Calculations on NiAl6 (Cmcm) with r2SCAN yield an interband ε2 (0.5 eV) of 247, an interband ε2 (0.75 eV) of 142, an interband ε2 (1 eV) of 78, an interband ε2 (1.25 eV) of 60, an interband ε2 (1.5 eV) of 45 and an interband ε2 (2 eV) of 26.
With r2SCAN, we obtain for Y₂Pt₃Si₂ (Pbam, #55) an interband ε2 (0.5 eV) of 4.6, an interband ε2 (0.75 eV) of 6.3, an interband ε2 (1 eV) of 16, an interband ε2 (1.25 eV) of 16, an interband ε2 (1.5 eV) of 19 and an interband ε2 (2 eV) of 24.
With r2SCAN, we obtain for Pt₃Zn (Cmmm, #65) an interband ε2 (3 eV) of 12 and an interband ε2 (5 eV) of 5.8.
Calculations on Ti₂MnIr (Fm-3m, #225) with r2SCAN yield an interband ε2 (0.5 eV) of 18, an interband ε2 (0.75 eV) of 8.7, an interband ε2 (1 eV) of 12, an interband ε2 (1.25 eV) of 21, an interband ε2 (1.5 eV) of 28 and an interband ε2 (2 eV) of 42.